Simulation summary

* K₃Pt₂Tl₃ [No. 189]: r²SCAN+rVV10 total magnetic moment per atom 0.00 μB/atom
* AgO [No. 131], metal: Li, role: cathode: DFT-r2SCAN mean discharge potential against lithium with a lower cut-off of 1.5 V 2.82 V, specific capacity Q for Li at potentials ≥ 1.5 V 433 mAh/g, relative volume change upon reaction with lithium down to 1.5 V 42 %
* CaMg₂TeBr₄ [No. 164]: r²SCAN+D3 total magnetic moment per atom 0.00 μB/atom
* CsRbPt [No. 194]: r²SCAN+rVV10 V/N 34.1 Å³ per atom
* CaMgZnN₂ [No. 164]: DFT-r2SCAN total magnetic moment per atom 0.00 μB/atom
* Ti(SeO₃)₂ [No. 14]: DFT-HSE06 calculated min. direct gap 4.03 eV
* LaTeCl [No. 129]: a calculation of effective masses (r²SCAN on HSE06+D3's structure, without spin-orbit coupling) hole effective mass in the lightest direction 0.64 m_e, maximum eigenvalue of the hole effective-mass tensor 1.14 m_e, vertical energy spacing from the valence band edge to the next band below 0.07 eV, minimum energy separation to the next conduction band for states near the CBM 1.06 eV, minimum splitting between the top two valence bands near the VBM 0.00 eV
* CuGaSi₂As₄ [No. 82]: DFT-HSE06 V/N 21.1 Å³ per atom
* Sb2As2Se5I2 [P2]: r²SCAN+rVV10 density 5.02 g/cm³, energy above the lowest-energy combination of other phases 54 meV atom⁻¹, cohesive energy E_c 2.76 eV/atom
* Si₇As [No. 215]: DFT-r2SCAN phonon-limited resistivity at room temperature along the most conductive direction (r2SCAN) 32.48 micro-ohm cm, r2SCAN electrical resistivity anisotropy ratio (max/min) 1, phonon contribution to the resistivity at 77 K (Ziman formula, r2SCAN meta-GGA) 3.85 micro-ohm cm, phonon-limited (1/ρ)(dρ/dT) at room temperature from r2SCAN 0.41 % per K, Drude relaxation time at room temperature (r2SCAN) 11.1 fs, r2SCAN plasma frequency 3.68 eV
* GaThN [No. 129]: r²SCAN+rVV10 density 7.99 g/cm³, energy above the lowest-energy combination of other phases 101 meV atom⁻¹, cohesive energy E_c 5.92 eV/atom, total DOS at the Fermi energy 0.29 per eV per atom
* YPtP [P-6m2]: DFT-PBEsol ξ_0 (clean limit) 870 nm, λ × mean-squared phonon energy 160 meV², London penetration depth λ_L in the clean limit 56 nm, Allen–Dynes logarithmic average frequency 13.3 meV